DFT results

Within r2SCAN+rVV10, a slab model of the monoclinic HfO2 (110) surface (P21/c, free-standing, 8 cation layers) (1 O per face in a 38 Å² surface unit cell, each replaced with 2 Cl) (remark: not checked against measurements) is found to have a mean interplanar spacing of cation planes 1 and 2 over both film surfaces, indexed from each surface inwards of 1.437 angstrom, a mean interplanar spacing of cation planes 2 and 3 over both film surfaces, indexed from each surface inwards of 2.143 angstrom, a mean interplanar spacing of cation planes 3 and 4 over both film surfaces, indexed from each surface inwards of 1.493 angstrom and a mean interplanar spacing of cation planes 4 and 5 over both film surfaces, indexed from each surface inwards of 2.115 angstrom.

a freestanding (010)-oriented ZrO2 thin film 7 cation layers thick, cut from the ferroelectric orthorhombic Pca2_1 phase (bulk P ∥ c, clean slab) was studied in r2SCAN+rVV10 (remark: not checked against measurements), where its interlayer separation Δz between cation planes 1 and 2 (plane 1 on the higher-vacuum-level side) equals 2.664 angstrom, its interlayer separation Δz between cation planes 2 and 3 (plane 1 on the higher-vacuum-level side) equals 2.540 angstrom, its interlayer separation Δz between cation planes 3 and 4 (plane 1 on the higher-vacuum-level side) equals 2.697 angstrom, its interlayer separation Δz between cation planes 4 and 5 (plane 1 on the higher-vacuum-level side) equals 2.354 angstrom, its interlayer separation Δz between cation planes 5 and 6 (plane 1 on the higher-vacuum-level side) equals 2.712 angstrom and its interlayer separation Δz between cation planes 6 and 7 (plane 1 on the higher-vacuum-level side) equals 2.277 angstrom.

Within r2SCAN+rVV10, a free-standing (001) film of 6 cation layers cut from tetragonal (P42/nmc) Hf0.5Zr0.5O2 (indexed on a 3.6 × 3.6 × 5.2 Å cell, Hf and Zr in alternate planes, at -1.5% biaxial strain, bare) (remark: not checked against measurements) is found to have a mean interplanar spacing of cation planes 1 and 2 over both film surfaces, indexed from each surface inwards of 2.659 angstrom, a mean interplanar spacing of cation planes 2 and 3 over both film surfaces, indexed from each surface inwards of 2.633 angstrom and a mean interplanar spacing of cation planes 3 and 4 over both film surfaces, indexed from each surface inwards of 2.624 angstrom.